Task: estimate the LDA result for the (11-20) face of ordered Ba0.5Ca0.5AuAs (P-3m1, No. 164) (d_slab = 11.1 Å).
Answer: electron work function 3.75 eV

Task: estimate the PBEsol result for the (100) face of YFeIrSi2 (I-4m2, No. 119) (d_slab = 4.0 Å).
Answer: electron work function 4.16 eV

Q: What does r2SCAN give for the (010) face of Au4GeBi2 (P2_1/m, No. 11) (d_slab = 9.2 Å)?
A: The electron work function is 4.64 eV.

Q: What does optPBE-vdW give for the (010) face of Ca3PdNi (P2_1/m, No. 11) (d_slab = 6.2 Å)?
A: The electron work function is 2.96 eV.

Q: What does EV93 give for a film with its surfaces parallel to the (100) planes of IrNi3B2 (t_film ≈ 11 Å, surface ∥ parent {111}_cubic, outermost Ir → Pd)?
A: The electron work function is 3.99 eV.

Task: estimate the PBEsol result for the (010) face of La3Rh2In3 (C2/m, No. 12) (d_slab = 9.6 Å).
Answer: electron work function 3.51 eV

Q: What does HSE06 give for the (101) face of MgSc3Ni2 (P4/mmm, No. 123) (d_slab = 9.1 Å)?
A: The electron work function is 3.56 eV.

Task: estimate the PBEsol result for the (110) surface of V3W (Fm-3m) (6.4 Å film).
Answer: electron work function 4.93 eV